Calculated properties

r2SCAN predicts that an atomically thin sheet of WReSeS3 (uniaxial strain of +1% parallel to the shortest primitive vector) (remark: doubtful) has an electron work function of 4.18 eV.